Calculated properties

Compound & System & Theory & Remark & avg. effective CN of Si & Average bond length d_avg at the Si site [Å] & Mean Si Bader charge [e] & Average change in host bond vectors far from the dopant sites [Å] \\
\hline
substrate-free HfO₂ film 6 cation layers thick, cut parallel to the (001) plane of the monoclinic P21/c crystal & 2×1 cell, bare, doped with 1 Si for Hf per 53 Å² cell, dopants in the outermost cation layer & r²SCAN+rVV10 & not checked against measurements; includes a lasting rearrangement of the host & 3.9 & 1.647 & 3.19 & 0.02 \\